Simulation summary

DFT-LDA gives Hf6S6Te5Se [P31m] (remark: doubtful: it includes the strain energy of another functional's geometry) an energy of mixing ΔE_mix (reference states: HfSSe and HfSTe, both in space group P-3m1) of 2.255 meV per atom.